CHCHCHCHCH/Rh(111) adsorption system by rev-vdW-DF2 (remark: this method missed its lab check) => energy of formation from CH₄(g) and H₂(g) 3.96 eV